Compound, Case, Method, Remark, Result
"Si(100)-(2×1), with one H on each dimer atom", "surface Si atom (bonded to 3 Si, and to Co of the adsorbate; level with the adsorbate-free surface's top heavy atom) beside the adsorbed product of the step Si-H* + CoCp(CO)2 → Si-Co(CO)2* + CpH, coverage 0.85 per nm²", PBEsol ΔSCF on r2SCAN+rVV10 geometries, "its lab check passed, but had no case like this; the product may have lower forms", "Si 2p3/2 binding energy (referenced to the vacuum level of the adsorbate-free surface, calibrated to one measured line) 104.23 eV; Si 2p3/2 binding energy shift relative to the substrate peak 0.24 eV"
bare (0001) β-Si3N4, "surface Si atom (bonded to 3 N, and to C of the adsorbate; 0.3 Å below the adsorbate-free surface's top heavy atom) beside reacted hexafluoroacetylacetone (enol) (split into C5HF6O2 (on N and Si) and H (on N)), adsorption density 0.67 nm⁻²", r2SCAN ΔSCF on r2SCAN+rVV10 geometries, "its lab check passed, but had no case like this; the surface is metastable, as it has a lower form; other products may be lower", "Si 2p3/2 binding energy (referenced to the vacuum level of the adsorbate-free surface, calibrated to one measured line) 107.15 eV; Si 2p3/2 binding energy shift relative to the substrate peak 0.34 eV; Si 2p3/2 BE shift from the substrate line (initial-state part only) 0.37 eV; Si 2p3/2 XPS shift due to final-state effects, measured from the substrate's own peak -0.03 eV"